In experiments on bulk SrCl2 (Fm-3m), the band gap is 7.5 eV. HSE06@PBE gives the cubic SrCl₂ (111) surface (12.0 Å film) a calculated VBM–CBM gap of 6.60 eV.